Simulation summary

The H_i–Nb_Hf center in monoclinic HfO2 (charge +1, spin 1/2, about C1 symmetry, nucleus: H with 1 O at 0.98 Å and 1 Nb at 2.33 Å, part of the defect, 2.33 Å from the atom with the most spin) was studied in DD-PBE0 on HSE06 geometries, where its ¹H Fermi contact coupling equals 16.3 MHz, its T(¹H) (A∥ = A_iso + 2T) equals 5.45 MHz and its ∫(ρ↑ − ρ↓) dV over the atom's Voronoi cell equals 0.017 electrons. Within PBEsol on HSE06 geometries, the H_i–N_As center in GaAs (charge 0, spin 1/2, about C3v symmetry, nucleus: H with 1 N at 1.04 Å, part of the defect, 2.19 Å from the atom with the most spin) is found to have a ¹H Fermi contact coupling of -11.8 MHz, a T(¹H) (A∥ = A_iso + 2T) of 17.5 MHz and a ∫(ρ↑ − ρ↓) dV over the atom's Voronoi cell of 0.170 electrons.